Computed values

- ordered Sb2Se1.5Te1.5 (C2): PBEsol ΔHf -0.08 eV per atom